Calculated properties

Task: estimate the r²SCAN+rVV10 result for Mn on the Fe site (MnFe) in Rh2O3(II)-type Fe2O3 in Pbcn, No. 60 (1/16 substitution) (remark: doubtful: it includes the strain energy of another functional's geometry).
Answer: substitution energy -1.14 eV